At the r2SCAN shifted to the HSE06 gap level, TlNaGeF6 (#149) shows a refractive index at long wavelengths of 1.49, an electronic permittivity of 2.21, a refractive index at 589 nm of 1.50, a birefringence at long wavelengths of 0.002, a birefringence at 589 nm of 0.002 and a Abbe number of 46.
According to r2SCAN+U, CuNi2AsO6 (R3) has a formation energy of -1.15 eV/atom.
At the r2SCAN+U+rVV10 level, MoTlH2Br8 (#2) shows an electron effective mass of 3.60 m_e.
At the r2SCAN+U+rVV10 level, Cu2YBr6 (#15) shows an energy above hull of 56 meV/atom and a density of 4.40 g/cm³.
At the r2SCAN+U level, WNbO5 (#15) shows a magnetic moment of 0.00 μB/atom.
According to hybrid DFT (HSE06), ZnLi4Cl6 (#9) has a theoretical least direct gap of 6.50 eV and a theoretical band gap with spin-orbit coupling of 6.47 eV.
At the r2SCAN+U+rVV10 level, Rb3NaMnCl6 (R-3m) shows an electron effective mass of 0.47 m_e.
According to r2SCAN+rVV10 shifted to the HSE06 gap, Ca2PbMgTe4 (P2/m) has a theoretical onset above band gap of 0.64 eV, an onset of direct absorption at 10 per μm of 3.05 eV, a direct absorption at 589 nm of 0.00 per μm and an efficiency of an ideal solar cell 0.5 μm thick by direct absorption of 5.9 %.